{"formula": "scandium aluminum nitride (ScAl7N8)", "sg": "Cm", "case": "Al-site Sr (Sr_Al), ordered-alloy cell, site 2a, N coordination number 4, mean interatomic distance to these N atoms 1.91 Å", "xc": "r²SCAN", "remark": "this charge state isn't settled", "distance from the Sr atom to its nearest neighbour, N (charge +2) [Å]": 2.29, "displacement of the Sr atom from the lattice site (charge +2) [Å]": 0.12, "distance from the Sr atom to its nearest neighbour, N (charge +1) [Å]": 2.29, "displacement of the Sr atom from the lattice site (charge +1) [Å]": 0.16}